Mg2ZnIn8 (P4/mmm, tetragonal) by DFT-r2SCAN → Zn-3d N(E_F) per eV per Zn atom 0.011, In-5s N(E_F) per eV per In atom 0.13, In-5p N(E_F) per eV per In atom 0.33
NbNiPd (Cmcm, orthorhombic) by DFT-r2SCAN → absorptive part of the interband relative permittivity at 0.5 eV 60, absorptive part of the interband relative permittivity at 0.75 eV 49, absorptive part of the interband relative permittivity at 1 eV 34, absorptive part of the interband relative permittivity at 1.25 eV 29, absorptive part of the interband relative permittivity at 1.5 eV 27, absorptive part of the interband relative permittivity at 2 eV 27
TbRhIn (P-62m, hexagonal) by DFT-r2SCAN → stiffness coefficient c11 147 GPa, stiffness coefficient c12 94.1 GPa, stiffness coefficient c13 89.2 GPa, stiffness coefficient c33 130 GPa, stiffness coefficient c44 45.2 GPa
Na4PrEr3S8 (R-3m, rhombohedral) by r²SCAN shifted to the HSE06 gap → long-wavelength refractive index 2.22, high-frequency dielectric constant ε_∞ 4.94, index of refraction n for 589 nm light 2.33, double refraction at long wavelengths 0.119, birefringence value (Δn) at λ = 589 nm 0.148, Abbe number 15